(2×2)-O/Ru(0001) (0.25 ML, hcp hollow), surface Ru atom (bonded to H and 9 Ru, and to Si of the adsorbate; 1.1 Å below the adsorbate-free surface's top heavy atom) beside reacted SiH3(NiPr2) (split into C6H14NSi (on O and Ru) and 3 × H (on Ru)), coverage 0.99 per nm² by RPBE ΔSCF on r²SCAN+rVV10 geometries (remark: its lab check passed, but had no case like this; other products may be lower) => core-level Ru 3d5/2 binding energy (from the Fermi level, calibrated to one measured line) 279.86 eV, core-level Ru 3d5/2 binding-energy shift (relative to the substrate's own line) -0.13 eV